First-principles data

β-silicon nitride, Ti_Si-V_N, charge +1, on the N site with 3 Si at 1.73 Å, atom: N with 2 Si at 1.72 to 1.73 Å and 1 Ti at 1.87 Å, 1.9 Å from the defect
functional: HSE06 ΔSCF on r2SCAN geometries
remark: such values missed their lab check
N 1s XPS chemical shift vs. the equivalent site in the defect-free crystal: 0.00 eV
N 1s core-level binding energy shift relative to the average over N sites in the perfect crystal: 0.11 eV